DFT results

AgLiF<sub>4</sub> (I-4, tetragonal) by r2SCAN => calculated bandgap energy 2.43 eV
Rh<sub>3</sub>ScB (Pmm2, orthorhombic) by r2SCAN => crystallographic density D<sub>x</sub> 8.79 g/cm³, decomposition energy (negative if stable) 47 meV atom⁻¹, E<sub>coh</sub> 6.06 eV atom⁻¹, density of states at the Fermi energy 0.62 per eV per atom
In<sub>4</sub>PtY (Cmcm, orthorhombic) by r2SCAN => net magnetization 0.00 Bohr magnetons per atom
VO (Pbcm, orthorhombic) by r²SCAN+U => heat of formation -1.76 eV atom⁻¹; vs experiment: VO (Fm-3m): formation enthalpy -431 kJ/mol (298 K)